First-principles data

According to DFT (LDA), a neutral vacancy on the Li sublattice (site 1 of 6) in lithium orthotantalate (Li3TaO4) (space group P2/c) (48 atoms per supercell) has a M_tot per cell of 1.003 μB and a maximum local spin moment of 0.403 μB.

According to DFT-PBEsol, Zn incorporated on the Tl sublattice (site 1 of 2) in FrTl3I4 (space group Cmmm) (1/12 substitution) has a M_tot per cell of 1 μB and a maximum local spin moment of 0.457 μB.

At the DFT-r2SCAN level, a neutral vacancy on the Y sublattice in Mg2YBiO6 (space group R3) (40 atoms per supercell) shows a M_tot per cell of 3 μB and a maximum local spin moment of 0.723 μB.

According to DFT-r2SCAN, a neutral vacancy on the In sublattice in GdCu4In (space group F-43m) (24 atoms per supercell) (remark: doubtful) has a M_tot per cell of 29.67 μB and a maximum local spin moment of 6.869 μB.

According to PBE0, a neutral vacancy on the Si sublattice (site 5 of 5) in SnSi11 (space group P31m) (36 atoms per supercell) (remark: doubtful) has a M_tot per cell of 2 μB.

According to DFT-r2SCAN, Rb incorporated on the Ba sublattice in BaAgCrTe3 (space group P2_1/m) (1/4 substitution) (remark: doubtful: the moment doesn't fit the electron count, so bands are partly filled on this k-mesh) has a M_tot per cell of 11.62 μB and a maximum local spin moment of 3.380 μB.

At the DFT-PBEsol level, S incorporated on the Se sublattice in SrFe2OSe2 (space group Pmmn) (1/8 substitution) (remark: not the ground state; doubtful: the moment doesn't fit the electron count, so bands are partly filled on this k-mesh) shows a M_tot per cell of 27 μB and a maximum local spin moment of 2.844 μB.

According to PBEsol+U, As substituting for P in MgCrP2O7 (space group C2) (25% As) has a M_tot per cell of 8 μB and a maximum local spin moment of 3.841 μB.

At the DFT-HSE06 level, P substituting for Se (site 1 of 2) in CdSe (space group Pmmn) (1 in 12) (remark: doubtful) shows a M_tot per cell of 0.000 μB and a maximum local spin moment of 0.000 μB.

According to DFT-PBEsol, Mo incorporated on the Si sublattice in MgCu2SiS4 (space group Pmn2_1) (1/4 substitution) has a M_tot per cell of 2 μB.

According to r2SCAN+rVV10, neutral Mn on the Y site in Y2MnNiO6 (space group C2/m) (40 atoms per supercell) has a M_tot per cell of 24 μB and a maximum local spin moment of 3.473 μB.

At the r2SCAN+rVV10 level, Ag incorporated on the Mo sublattice (site 2 of 2) in Zn3Mo2O9 (space group P2_1/m) (1/4 substitution) shows a M_tot per cell of 1 μB and a maximum local spin moment of 0.379 μB.

According to DFT-PBEsol, Cu substituting for Mo in La2MoO6 (space group I41/acd) (1 in 4) has a M_tot per cell of 5 μB and a maximum local spin moment of 1.023 μB.

According to vdW-DF-cx, In incorporated on the Si sublattice in Li4Ca2MgSi2N6 (space group C2/m) (1/4 substitution) (remark: doubtful: the moment doesn't fit the electron count, so bands are partly filled on this k-mesh) has a M_tot per cell of 0.658 μB and a maximum local spin moment of 0.113 μB.

At the N12 level, As incorporated on the Se sublattice (site 1 of 6) in Cs2ZnP2Se6 (space group P-1) (1/24 substitution) shows a M_tot per cell of 1.003 μB and a maximum local spin moment of 0.220 μB.

At the r2SCAN+D3(BJ)-ATM level, Cl substituting for Se in AgAlSnSe4 (space group I-4) (1 in 20) shows a M_tot per cell of 1 μB and a maximum local spin moment of 0.211 μB.